| crystal | space group | system | theory | remark | result |
|---|---|---|---|---|---|
| gas-phase reaction Ga(OEt)3 + H2S → Ga(OEt)2(SH) + EtOH | - | - | ωB97M(2)//PBE0-D3(BJ) | not checked against measurements | ΔH_rxn at 298 K -31.3 kJ/mol |
| an isolated pair of neutral Ca and Te atoms | - | lowest electronic state found, relative to the separate atoms | scalar-relativistic Hartree-Fock | not checked against measurements | interaction potential at an internuclear distance of 2 Å 4.845 eV; interaction potential at an internuclear distance of 2.2 Å 1.389 eV; interaction potential at an internuclear distance of 2.4 Å -0.277 eV |
| gas-phase dissociation TiCp(OMe)3⁺ → Ti(OMe)3 + Cp⁺ | - | - | ωB97M-V//ωB97X-D3(BJ) | not checked against measurements | fragmentation energy at 0 K 3.20 eV |
| amorphous oxide of In and Zn in the atomic ratio 2:1 | - | H atom (neighbours Zn at 1.70 Å (which has 4 O), Zn at 1.82 Å (4 O), In at 2.33 Å (4 O); nearest O at 2.59 and 2.76 Å) at an O vacancy holding one H (charge 0; as H on metal; the missing O was bonded to 2 In and 1 Zn; nearest metals In at 2.0 Å, In at 2.0 Å, Zn at 3.0 Å, Zn at 3.3 Å and In at 3.7 Å) | HSE06 on r2SCAN geometries | a learned potential made the glass; it may ionize in a larger cell; this form is never the stable one in HSE06 | Ns↑ − Ns↓ in the atom's PAW sphere 0.010 electrons |
| low-density a-InGaZnO4 (ρ = 4.75 g/cm³) | - | O atom (bonded to 2 In and 1 Ga; 2.79 Å from the defect) at interstitial H (charge -1; as H on metal; nearest metals Ga at 1.6 Å, In at 2.3 Å, Zn at 2.7 Å, Ga at 3.0 Å and Ga at 3.0 Å) | DFT (r2SCAN) | not checked against measurements; a learned potential made the glass; usually not the lowest form at this charge; includes a lasting rearrangement of the glass; without the cell's charged background, about 0.2 eV higher per unit of positive charge; with the core hole its sign may differ | O 1s XPS binding energy shift (initial-state approximation) referenced to the mean of all O sites in the defect-free film -0.19 eV; O 1s binding energy shift in the initial-state approximation, relative to the same atom without the defect -0.40 eV |
| layered hexagonal (held flat) GaN with Gd on 50% of the cation sites | - | stress-free, one quasi-random Ga24Gd24N48 cell | DFT (r2SCAN) | not checked against measurements | energy referenced to the wurtzite polymorph 175.5 meV per formula unit |
| NiAl (110) surface, bare before adsorption, with 13.0 × 10¹⁴ Cl atoms/cm² adsorbed | - | removal of one surface atom as NiCl2(g), 0.92 nm² slab cell | r2SCAN+rVV10 | not checked against measurements; a rebuilt layer, which a real surface needn't reach; an upper bound; r2SCAN+rVV10's magnetism here may be an artefact | E_removal (easiest site found, any ligands from the surface) 3.34 eV |
| N_O in amorphous In-Ga-Zn-O (In:Ga:Zn = 3:1:1) | - | on a host O site, original nearest neighbours Zn (1.91 Å), Zn (1.94 Å) and In (2.10 Å) | DD-PBE0 | a learned potential made the glass; not checked against measurements, and a related check on crystals missed; one site in one model; may include the glass's own relaxation; includes a lasting rearrangement of the glass | (−1/+1) level's depth below the conduction band minimum 0.89 eV; (−1/+1) level relative to the valence band maximum 2.11 eV |
| CH3NHCH adsorbed on Si-terminated MnP-type RhSi(011) (axes b < a < c) | - | - | RPBE//rev-vdW-DF2 | the same calculation in rev-vdW-DF2 missed its lab check | energy of formation from CH4(g), NH3(g) and H2(g) 2.70 eV |
| amorphous TiO2 with 4.1 OH per nm², carrying the product of O-H* + MoO2Cl2 → O-MoO2Cl* + HCl | - | reaction MoO2Cl* + H2 → MoHO2* + HCl, 1.46 nm² slab cell, gas phase at 10 Pa | transition-state theory on ωB97M-V//r2SCAN+rVV10 | not checked against measurements; one patch of a glass that a learned potential made; the precursor's own reaction is doubtful | log10(net TOF / s⁻¹) at 150 °C, without competing reactions -14.4; log10(net TOF / s⁻¹) at 250 °C, without competing reactions -11.2; log10(net TOF / s⁻¹) at 350 °C, without competing reactions -9.0; log10(net TOF / s⁻¹) at 450 °C, without competing reactions -7.5 |
| bare (110) face of tungsten | - | AlCl3 adsorbed, in-plane cell area 1.13 nm² | transition-state theory on rev-vdW-DF2//r2SCAN+rVV10 | this method missed its lab check on desorption | Arrhenius E_des for intact molecular desorption at 250 °C 2.32 eV; log10 k_des (k_des in s⁻¹) for desorption of the intact molecule at 150 °C -11.2; log10 k_des (k_des in s⁻¹) for desorption of the intact molecule at 250 °C -5.9; log10 k_des (k_des in s⁻¹) for desorption of the intact molecule at 350 °C -2.3; log10 k_des (k_des in s⁻¹) for desorption of the intact molecule at 450 °C 0.2 |
| isolated Mg⁰–Cl⁰ atom pair | - | lowest-energy state found, with respect to the isolated atoms | scalar-relativistic Hartree-Fock | not checked against measurements | interaction potential at an internuclear distance of 0.4 Å 1001.9 eV; interaction potential at an internuclear distance of 0.45 Å 760.8 eV; interaction potential at an internuclear distance of 0.5 Å 562.1 eV; interaction potential at an internuclear distance of 0.6 Å 317.4 eV; interaction potential at an internuclear distance of 0.7 Å 191.4 eV; interaction potential at an internuclear distance of 0.8 Å 122.8 eV |
| dissociation of adsorbed SiCl4 into adsorbed SiCl3 and Cl on Rh(211) | - | - | RPBE//rev-vdW-DF2 | the saddle is mainly another motion than the bond's breaking; further bonds break past the saddle | TS energy vs. gas-phase reactant 0.43 eV |
| lone strontium adatom on suspended monolayer 1H-MoS2 with one Mo and three of its coordinating S atoms missing, cut from the upper surface | - | - | r2SCAN+rVV10 | this method missed its lab check | binding strength at the deepest site, measured from the isolated atom (positive if bound) 4.49 eV; transition-state energy for penetration relative to the free atom -2.30 eV; energy change on moving one Sr atom from the bulk to its most stable site -2.51 eV; transition-state energy of through-layer migration, bulk strontium as reference -0.32 eV; relative energy of the deepest site (zero: adatom on pristine sheet) -2.76 eV; energy difference between the penetration transition state and an adatom on the pristine sheet, positive if the transition state is higher -0.57 eV |
| monoclinic ZrO2 | P2_1/c | Hf_Zr, lowest-energy configuration for each charge state | hybrid DFT (HSE06) | not checked against measurements | relaxation volume of the defect with charge 0 -0.4 Å^3; slope of the defect formation energy versus biaxial strain in the (001) plane (tensile positive) for charge state 0 10 meV/%; formation energy change per unit tensile strain under [100] uniaxial stress, defect charge 0 1 meV/% |
| a-SiO2 (4.1 OH/nm²) | - | reaction O-H* + Ru(PhEt)(Et-chd) → O-Ru(PhEt)(Et-chd·H)* (Ru(PhEt)(Et-chd) = (1-ethyl-1,4-cyclohexadiene)(ethylbenzene)ruthenium) at a full inhibitor layer of (dimethylamino)trimethylsilane (bound by SiMe3(NMe2) + H* → SiC3H9* + C2H7N; 2.8 per nm²), 1.45 nm² slab cell, gas phase at 10 Pa | transition-state theory on HSE06-D3(BJ)//r2SCAN+rVV10 | not checked against measurements; a higher saddle may lie on the way; a spectator ligand has slipped on or left its metal; an unconfirmed saddle; one patch of a glass that a learned potential made; the slab has a lower form; with estimated vibrations | log10 of the rate constant of the reverse reaction in s⁻¹ at 250 °C 6.0 |